DFT results

Within r2SCAN, normal spinel Mg2SnO4 is found to have a shear modulus of 73 GPa and a Young's modulus of 190 GPa.

Within r²SCAN+rVV10, a Fe (110)/KTaO3 (110) stack is found to have a spacing of 1.36 Å.

Mg2SiO4 (101) on Zn2SnO4 (101) [spinel (111)] was studied in r²SCAN+rVV10, where its work of separation equals 2.16 J/m², its shortest distance across equals 1.93 Å and its interface dipole equals -0.0708 eV.

ZnS (110) covered by MoN was studied in r²SCAN with HSE06 band edges (remark: this method failed a lab check: a barrier's change between two contacts on one III–V crystal; this method failed a lab check: a barrier's change between two nitrides or other such compounds on Si or Ge), where its electron barrier equals 1.36 eV and its hole barrier equals 2.00 eV.

Within r²SCAN+rVV10 with HSE06 band edges, the MgTa2O6 (100)/cubic GeTe (100) interface is found to have a valence offset (film less substrate) of -4.34 eV and a conduction offset (film less substrate) of -0.178 eV.

Within HSE06+SOC, InAs/In0.625Al0.375As0.875Sb0.125 on In0.75Al0.25As(001) is found to have an electron barrier from the first layer into the second of 0.470 eV, a hole barrier from the first layer into the second of 0.0899 eV, a theoretical first layer's gap of 0.316 eV and a theoretical second layer's gap of 0.875 eV.

Within r²SCAN+rVV10, CaS (100) on Li2S (111) is found to have a work of separation of 0.431 J/m², a shortest distance across of 2.45 Å and an interface dipole of 0.351 eV.

Within r2SCAN, Zr2Ta2GaB6 (P-6m2) is found to have a density of 9.15 g/cm³, an energy above competing phases of 44 meV/atom, a cohesive energy of 6.97 eV/atom and a states at Fermi level of 0.25 per eV per atom.

Within r2SCAN, In1 Nb3 (P4/mmm, No. 123) is found to have a shear modulus of 60 GPa and a Young's modulus of 159 GPa.

Pm-3m KZnF3(100) on Pbam PbZrO3(001) was studied in r²SCAN+rVV10 with HSE06 band edges, where its valence offset (film less substrate) equals -1.87 eV and its conduction offset (film less substrate) equals 0.977 eV.

Ge/In0.25Al0.3125Ga0.4375As on GaAs(110) was studied in HSE06+SOC, where its hole barrier from the first layer into the second equals 0.633 eV, its theoretical first layer's gap equals 0.711 eV and its theoretical second layer's gap equals 1.46 eV.

Within r²SCAN+rVV10, Ag (100) on KCl (100) is found to have a shortest distance across of 3.04 Å and an interface dipole of 1.19 eV.

Ru on amorphous HfSiO4 was studied in r²SCAN with HSE06 band edges (remark: a learned potential made the glass; doubtful), where its hole barrier equals 4.15 eV.

the CdSnP2 (110)/CdGeAs2 (110) interface was studied in r²SCAN+rVV10 with HSE06 band edges, where its valence offset (film less substrate) equals -0.406 eV and its conduction offset (film less substrate) equals 0.339 eV.

the BaF2 (110)/GeS (100) interface, fit 2 was studied in r²SCAN+rVV10 with HSE06 band edges, where its valence offset (film less substrate) equals -3.75 eV and its conduction offset (film less substrate) equals 3.40 eV.

Within r2SCAN, InAlP2 (001) covered by HfSi2 is found to have an interface energy of -0.369 J/m².

MoO3 (100) on GaAs (110) was studied in r²SCAN+rVV10, where its work of separation equals 0.411 J/m², its shortest distance across equals 2.01 Å and its interface dipole equals 1.23 eV.

MgCl2 (0001) on CdZnTe2 (112) [zincblende (110)] was studied in r²SCAN+rVV10, where its work of separation equals 0.139 J/m², its shortest distance across equals 3.67 Å and its interface dipole equals -0.0547 eV.

Within r²SCAN+rVV10 with HSE06 band edges, the ZnTe (110)/LaYO3 (001) interface is found to have a conduction offset (film less substrate) of -2.34 eV.

Within r²SCAN with HSE06 band edges, BP (110) covered by Ti3SiC2 (remark: this method failed a lab check: a barrier's change between two contacts on one III–V crystal; this method failed a lab check: a barrier's change between two nitrides or other such compounds on Si or Ge) is found to have an electron barrier of 1.20 eV and a hole barrier of 0.744 eV.

a CoAl (110)/Al-terminated Ti3AlC2 (0001) stack was studied in r²SCAN+rVV10, where its work of separation equals 3.56 J/m², its work of adhesion (at most twice the metal's surface energy) equals 3.56 J/m², its contact angle equals 70.6 degrees and its spacing equals 2.11 Å.

Within r2SCAN, the (01-1) facet of F1 N3 Ta2 (P-1, No. 2) is found to have a surface energy of 1.1 J/m².

Within r²SCAN+rVV10, bcc W (110) on SrTiO3 (110) (remark: this method failed a lab check: work of separation) is found to have a work of separation of 2.00 J/m².

Within r²SCAN+rVV10 with HSE06 band edges, the KMgF3 (110)/GdScO3 (001) interface, fit 2 (remark: 4f levels left out) is found to have a valence offset (film less substrate) of -3.80 eV and a conduction offset (film less substrate) of -0.288 eV.